Simulation summary

According to r2SCAN+SOC, the point defect Ta_Hf (3-fold site) in Hf4BiAsP2 [P-6m2] (1 out of 16) (remark: doubtful: it includes the strain energy of another functional's geometry) has a substitution energy E_sub of 1.4 eV.
At the PBEsol level, the point defect Ga_Sn in Ag6SnSb [P4/mmm] (1 out of 4) (remark: doubtful) shows a substitution energy E_sub of 0.1 eV.
According to HSE06, the point defect Pb_Sn in LiScPdSn [F-43m] (1 out of 8) (remark: doubtful: it includes the strain energy of another functional's geometry) has a substitution energy E_sub of 0.7 eV.
At the r2SCAN+D3(BJ) level, the point defect Al_Ge in BeHgGeSe4 [I-4] (1 out of 5) (remark: doubtful: it includes the strain energy of another functional's geometry) shows a substitution energy E_sub of -0.6 eV.
According to HSE06, the point defect Sb_Hg in Mg2HgS3 [Fdd2] (1 out of 4) (remark: doubtful: it includes the strain energy of another functional's geometry) has a substitution energy E_sub of 1.8 eV.
According to PET-OMat-S (machine-learned potential), the point defect Si_Sb in CaFe4Sb12 skutterudite (1 out of 24) has a substitution energy E_sub of 0.7 eV.
According to r2SCAN, Se substituting for S (site 2 of 2) in Cu2HgSnS3Te [Cm] (1 in 12) has a substitution energy E_sub of 0.1 eV.
At the MS2 level, the point defect Bi_Sb (site 2 of 4) in ordered AlAs0.375Sb0.625 [Pm] (1 out of 20) (remark: doubtful: it includes the strain energy of another functional's geometry) shows a substitution energy E_sub of 0.7 eV.
According to r2SCAN, the point defect Cl_Br in CsTlBr2 [R-3m] (1 out of 14) has a substitution energy E_sub of -0.2 eV.
According to LDA, the point defect Al_Ga in Ir7Ga [Fm-3m] (1 out of 4) has a substitution energy E_sub of -1.3 eV.
According to optB88-vdW, the point defect W_Ca in CaCd2 [P63/mmc] (1 out of 12) (remark: doubtful: it includes the strain energy of another functional's geometry) has a substitution energy E_sub of 5.1 eV.
At the PBEsol level, the point defect P_Se in MnAgIn2Se4 [I-42m] (1 out of 16) shows a substitution energy E_sub of 0.3 eV.
According to r2SCAN, the point defect In_Zn in ordered Mg2.5Zn0.5Ga [P63/mmc] (1 out of 6) has a substitution energy E_sub of 0.4 eV.
According to r2SCAN, the point defect Sb_Ga in SC16 gallium arsenide [Pa-3] (1 out of 32) has a substitution energy E_sub of 1.3 eV.
At the r2SCAN level, Zn substituting for Ni in MnRh4NiGa2 [P4/mmm] (1 in 4) shows a substitution energy E_sub of -0.9 eV.
According to PBEsol, Ni substituting for Fe in Y2FeIr4P3 [P-4m2] (1 in 4) has a substitution energy E_sub of -0.1 eV.
According to HSE06, P substituting for Te in Sc4As3Te [Cmmm] (1 in 4) has a substitution energy E_sub of -0.8 eV.
At the r2SCAN+D3(BJ) level, Bi substituting for Se (site 1 of 6) in MgCd2Se3 [P1] (1 in 12) (remark: doubtful: it includes the strain energy of another functional's geometry) shows a substitution energy E_sub of 3.3 eV.
At the PET-OMat-S (machine-learned potential) level, the point defect In_Mn (12-fold site) in antiperovskite tetramanganese nitride (1 out of 32) shows a substitution energy E_sub of 0.2 eV.
According to rVV10, the point defect Cl_Se (site 2 of 4) in ordered TaW0.5Mo0.5Se4 [P-6m2] (1 out of 32) has a substitution energy E_sub of 0.3 eV.
At the r2SCAN level, the point defect Hg_Al (next to 10 Al) in LaMnAl11 [P-1] (1 out of 22) shows a substitution energy E_sub of 0.6 eV.
According to rev-vdW-DF2, the point defect P_Se in 1T-tin diselenide (1 out of 18) has a substitution energy E_sub of 1.6 eV.
According to SOGGA, the point defect Si_Ga (next to 1 Ga, 1 S and 2 Te) in a sheet of ordered GaTe0.5S0.5 (1 out of 16) (remark: doubtful: it includes the strain energy of another functional's geometry) has a substitution energy E_sub of 1.2 eV.
At the HSE06 level, the point defect Sn_In in AgInSe2 (silver indium selenide) [R-3m] (1 out of 7) (remark: doubtful: it includes the strain energy of another functional's geometry) shows a substitution energy E_sub of 0.5 eV.